Simulation summary

tetragonal Tl5Se2Br in I4/mcm
functional: r2SCAN+rVV10
formation energy: -0.6 eV/atom
measured: formation enthalpy = -384.3 kJ/mol (298 K, EMF)

tetragonal GeVSe in P4/nmm
functional: r2SCAN
formation energy: -0.4 eV/atom

tetragonal LaHfTa5Mo3 in P4/nmm
functional: r2SCAN
formation energy: -0.1 eV/atom

rhombohedral TlPd2Se3 in R-3m
functional: PBEsol
formation energy: -0.4 eV/atom

orthorhombic Nb3V2GeSi2 in Cmcm
functional: r2SCAN
formation energy: -0.6 eV/atom

cubic RbSrCl3 in Pm-3m
functional: r2SCAN+rVV10
formation energy: -2.6 eV/atom

tetragonal Th2Ni2In in P4/mbm
functional: r2SCAN+rVV10
formation energy: -0.5 eV/atom

trigonal NiSi3P in P-3m1
functional: r2SCAN
formation energy: -0.2 eV/atom

orthorhombic InVO4 in Cmcm
functional: r2SCAN+rVV10
formation energy: -2.3 eV/atom

tetragonal Ba2MgAl4Si in P4mm
functional: PBE
formation energy: -0.3 eV/atom

Gd2Pt8P in Amm2
functional: r2SCAN
formation energy: -0.9 eV/atom

double perovskite Ba2MnMoO6 in Fm-3m
functional: r2SCAN+U
formation energy: -2.7 eV/atom

rhombohedral SmSc(BO3)2 in R-3
functional: r2SCAN
formation energy: -3.3 eV/atom

trigonal ordered BeTe0.25Se0.75 in P3m1
functional: vdW-DF-cx
formation energy: -0.7 eV/atom

Nb3Ni20B6 in Fm-3m
functional: r2SCAN
formation energy: -0.4 eV/atom

AcPd2In3 in P6/mmm
functional: PBE
formation energy: -0.6 eV/atom

rhombohedral La3Fe2H13 in R3m
functional: r2SCAN
formation energy: -0.5 eV/atom

triclinic Ni17Ag6Ge3 in P-1
functional: r2SCAN
formation energy: 0.0 eV/atom

Heusler Cu2ZrAl in Fm-3m
functional: r2SCAN
formation energy: -0.4 eV/atom

orthorhombic Dy2Ni3B6 in Cmmm
functional: r2SCAN
formation energy: -0.6 eV/atom

LiTh4Sb2Te3 in P63/mmc
functional: r2SCAN+rVV10
formation energy: -1.2 eV/atom

cubic Ag3NbTe4 in P-43m
functional: r2SCANh
formation energy: -0.4 eV/atom

trigonal BaTh2As3 in P-3m1
functional: r2SCAN
formation energy: -1.6 eV/atom

tetragonal Rb2Li3InS4 in P4_222
functional: PBEsol
formation energy: -1.2 eV/atom